Calculated properties

The (110) surface of BaSrCrO4 [P21/m] (8.0 Å film) was studied in r2SCAN+rVV10, where its specific surface energy equals 0.84 J/m².
Within DFT (LDA), a (001) film of Fe2Pt (about 11 Å thick, with Cu for the outermost Fe) (remark: doubtful) is found to have a density of states within about 0.2 eV of the Fermi energy of 0.735 states/eV per atom and a spin polarisation near the Fermi level of -64.38 %.
When In3Te4 (R-3m) is measured, a = 4.27, c = 40.9 Å (hR7). Within r2SCAN+rVV10, In3Te4 [R-3m, rhombohedral] is found to have a cell parameter a of 4.271 Å and a cell parameter along the c axis of 41.21 Å.
AgGaSe2 [Pna2_1, orthorhombic] was studied in DFT (r2SCAN), where its hole conductivity effective mass (directional harmonic mean) equals 0.279 m_0.